DFT results

According to r²SCAN, La2IrAgC (P4/mmm) has a mean atoms-in-molecules (AIM) charge on La of 1.55 e, a mean atoms-in-molecules (AIM) charge on Ir of -0.78 e, a mean atoms-in-molecules (AIM) charge on Ag of -1.03 e and a mean atoms-in-molecules (AIM) charge on C of -1.30 e. At the r²SCAN level, NaPbF5 (C2/c) shows a mean atoms-in-molecules (AIM) charge on Na of 0.92 e, a mean atoms-in-molecules (AIM) charge on Pb of 2.52 e and a mean atoms-in-molecules (AIM) charge on F of -0.69 e.